EuNi4Sb2 (europium nickel antimonide) (I4/mcm, no. 140); HSE12s (remark: doubtful: it includes the strain energy of another functional's geometry); energy difference ΔE with respect to the R-3m phase: 46.21 meV per atom
MgGe2 (magnesium germanide) (I4/mmm, no. 139); RPA@r²SCAN (remark: doubtful: it includes the strain energy of another functional's geometry); energy difference ΔE with respect to the R-3m phase: 207.6 meV per atom
Ba2AuN (barium gold nitride) (Cmcm, no. 63); DFT-PBEsol; energy difference ΔE with respect to the R-3m phase: -9.16 meV per atom
ZrTe2 (zirconium ditelluride) (Pa-3, no. 205); r²SCAN+D3(BJ); energy difference ΔE with respect to the R-3m phase: 279.9 meV per atom
BS (P63/mmc); DFT-HSE06 (remark: doubtful: it includes the strain energy of another functional's geometry); energy difference ΔE with respect to the R-3m phase: 1494 meV per atom
Hf-Mo compound Hf4Mo (Fmmm, no. 69); PET-OMAD-S (machine-learned potential); energy difference ΔE with respect to the R-3m phase: 75.80 meV per atom
MgCdCl2 (magnesium cadmium chloride) (C2/m, no. 12); DFT-HSE06 (remark: doubtful: it includes the strain energy of another functional's geometry); energy difference ΔE with respect to the R-3m phase: 0.93 meV per atom
MnTe2 (manganese ditelluride) (Fd-3m, no. 227); DFT (LDA) (remark: doubtful: it includes the strain energy of another functional's geometry); energy difference ΔE with respect to the R-3m phase: 1.64 meV per atom
NiTe2 (nickel ditelluride) (P6_3/mmc, no. 194); DFT (LDA) (remark: doubtful: it includes the strain energy of another functional's geometry); energy difference ΔE with respect to the R-3m phase: 74.52 meV per atom
Na2O (sodium oxide) (P6_3/mmc, no. 194); DFT-HSE06 (remark: doubtful: it relaxed to a cell whose proportions differ from the given one's by over 8%); energy difference ΔE with respect to the R-3m phase: 69.36 meV per atom
ZnSe (zinc selenide) (P6_3/mmc, no. 194); MACE-MPA-0 (machine-learned potential) (remark: doubtful: it includes the strain energy of another functional's geometry); energy difference ΔE with respect to the R-3m phase: 196.3 meV per atom
SeS2 (Pa-3); DFT (LDA) (remark: doubtful: it includes the strain energy of another functional's geometry); energy difference ΔE with respect to the R-3m phase: 206.4 meV per atom
CuAu-ordered InGaSb2 (P-4m2); SevenNet-l3i5 (machine-learned potential); energy difference ΔE with respect to the R-3m phase: -136.6 meV per atom
P (phosphorus) (R-3m, no. 166), initial symmetry C2/m; RPA@r²SCAN; energy difference ΔE with respect to the R-3m phase: -3.91 meV per atom
PdSe (palladium(II) selenide) (P6_3mc, no. 186); DFT-HSE06 (remark: doubtful: it includes the strain energy of another functional's geometry); energy difference ΔE with respect to the R-3m phase: 160.9 meV per atom
Sr-In compound SrIn (Pm-3m, no. 221); DFT (LDA) (remark: doubtful: it includes the strain energy of another functional's geometry); energy difference ΔE with respect to the R-3m phase: -104.7 meV per atom